Calculated properties

Within DFT (r2SCAN), a Ga atom (bonded to 4 O; 3.18 Å from the defect) at interstitial H (charge -1; as a hydroxyl; nearest metals Zn at 2.5 Å, Zn at 2.5 Å, Zn at 2.6 Å, Zn at 2.8 Å and Zn at 3.0 Å) in amorphous indium gallium zinc oxide with an atomic ratio of In:Ga:Zn = 1:3:6 (remark: not checked against measurements; a learned potential made the glass; it may ionize in a larger cell; metals trap two of the electrons, and in HSE06 such forms are almost never as stable as charge +1; without the cell's charged background, about 0.2 eV higher per unit of positive charge; with the core hole its sign may differ) is found to have an initial-state Ga 1s core-level binding energy shift relative to the Ga average in the defect-free film of -0.34 eV and a Ga 1s BE shift (initial state only, same atom, defective minus pristine) of -0.04 eV.

A Ga atom (bonded to 4 O; 3.98 Å from the defect) at an O vacancy holding two H (charge +2; as one H on metal and a hydroxyl; the missing O was bonded to 1 In and 2 Ga; nearest metals Ga at 1.7 Å, In at 2.2 Å, Ga at 2.5 Å, Zn at 3.0 Å and Ga at 3.5 Å) in amorphous InGaZnO4 of low density (5.53 g/cm³) was studied in DFT (r2SCAN) (remark: not checked against measurements; a learned potential made the glass; without the cell's charged background, about 0.2 eV higher per unit of positive charge; with the core hole its sign may differ), where its initial-state Ga 1s core-level binding energy shift relative to the Ga average in the defect-free film equals 0.15 eV and its Ga 1s BE shift (initial state only, same atom, defective minus pristine) equals 0.06 eV.

A Ga atom (bonded to 5 O; 2.50 Å from the defect) at interstitial H (charge +1; as a hydroxyl; nearest metals Ga at 2.5 Å, In at 2.7 Å, Zn at 2.7 Å, In at 2.9 Å and Ga at 2.9 Å) in amorphous indium gallium zinc oxide with an atomic ratio of In:Ga:Zn = 1:2:1 was studied in DFT (r2SCAN) (remark: not checked against measurements; a learned potential made the glass; without the cell's charged background, about 0.2 eV higher per unit of positive charge; with the core hole its sign may differ), where its initial-state Ga 1s core-level binding energy shift relative to the Ga average in the defect-free film equals -0.05 eV and its Ga 1s BE shift (initial state only, same atom, defective minus pristine) equals 0.22 eV.

A Ga atom (bonded to 5 O; 3.84 Å from the defect) at an O vacancy holding one H (charge +1; as H on metal; the missing O was bonded to 2 In, 1 Ga and 1 Zn; nearest metals In at 2.1 Å, In at 2.2 Å, Ga at 2.2 Å, Zn at 2.6 Å and Zn at 3.6 Å) in amorphous indium gallium zinc oxide with an atomic ratio of In:Ga:Zn = 1:3:2 was studied in DFT (r2SCAN) (remark: not checked against measurements; a learned potential made the glass; without the cell's charged background, about 0.2 eV higher per unit of positive charge; with the core hole its sign may differ), where its initial-state Ga 1s core-level binding energy shift relative to the Ga average in the defect-free film equals 0.47 eV and its Ga 1s BE shift (initial state only, same atom, defective minus pristine) equals 0.09 eV.

Within DFT (r2SCAN), a Ga atom (bonded to 4 O; 3.47 Å from the defect) at interstitial H (charge +1; as a hydroxyl; nearest metals In at 2.7 Å, In at 2.7 Å, In at 2.8 Å, In at 3.2 Å and Ga at 3.4 Å) in amorphous indium gallium zinc oxide with an atomic ratio of In:Ga:Zn = 2:1:1 (remark: not checked against measurements; a learned potential made the glass; without the cell's charged background, about 0.2 eV higher per unit of positive charge; with the core hole its sign may differ) is found to have an initial-state Ga 1s core-level binding energy shift relative to the Ga average in the defect-free film of 0.18 eV and a Ga 1s BE shift (initial state only, same atom, defective minus pristine) of 0.06 eV.

A Ga atom (neighbours O at 1.83, 1.84 and 1.87 Å; H at 1.57 Å; nearest metal Ga at 2.87 Å; 1.57 Å from the defect) at interstitial H (charge -1; as H on metal; nearest metals Ga at 1.6 Å, Ga at 1.9 Å, Ga at 2.8 Å, Ga at 2.9 Å and Ga at 2.9 Å) in Ga2O3 in the amorphous state was studied in DFT (r2SCAN) (remark: not checked against measurements; a learned potential made the glass; usually not the lowest form at this charge; without the cell's charged background, about 0.2 eV higher per unit of positive charge; with the core hole its sign may differ), where its initial-state Ga 1s core-level binding energy shift relative to the Ga average in the defect-free film equals 0.09 eV and its Ga 1s BE shift (initial state only, same atom, defective minus pristine) equals -0.18 eV.

Within DFT (r2SCAN), a Ga atom (bonded to 4 O and 1 H; to 4 O without the defect; 1.82 Å from the defect) at an O vacancy holding two H (charge 0; as two H on metals; the missing O was bonded to 2 Ga and 1 Zn; nearest metals Ga at 1.8 Å, Zn at 1.9 Å, Ga at 2.2 Å, Zn at 3.2 Å and Ga at 3.2 Å) in amorphous Ga-Zn mixed oxide with a molar Ga-to-Zn ratio of 1:1 (remark: not checked against measurements; a learned potential made the glass; with the core hole its sign may differ) is found to have an initial-state Ga 1s core-level binding energy shift relative to the Ga average in the defect-free film of 0.23 eV and a Ga 1s BE shift (initial state only, same atom, defective minus pristine) of 0.30 eV.

Within DFT (r2SCAN), a Ga atom (bonded to 5 O; 3.71 Å from the defect) at interstitial H (charge -1; as H on metal; nearest metals Ga at 1.6 Å, Zn at 1.8 Å, Ga at 2.9 Å, Ga at 3.2 Å and Zn at 3.2 Å) in amorphous Ga-Zn mixed oxide with a molar Ga-to-Zn ratio of 2:1 (remark: not checked against measurements; a learned potential made the glass; usually not the lowest form at this charge; includes a lasting rearrangement of the glass; without the cell's charged background, about 0.2 eV higher per unit of positive charge; with the core hole its sign may differ) is found to have an initial-state Ga 1s core-level binding energy shift relative to the Ga average in the defect-free film of -0.20 eV and a Ga 1s BE shift (initial state only, same atom, defective minus pristine) of -0.16 eV.